{"compound": "Ca₃CuOsO₆", "space_group": "R-3c, No. 167", "method": "DFT (r2SCAN)", "formation energy [eV/atom]": -2.22}
{"compound": "Na₄AgHgF₈", "space_group": "I4/mmm, No. 139", "method": "DFT (r2SCAN)", "formation energy [eV/atom]": -2.23}
{"compound": "kutnohorite CaMn(CO₃)₂", "method": "DFT (r2SCAN)", "formation energy [eV/atom]": -2.09}
{"compound": "TiRhSn", "space_group": "F-43m, No. 216", "method": "DFT (PBE)", "formation energy [eV/atom]": -0.55}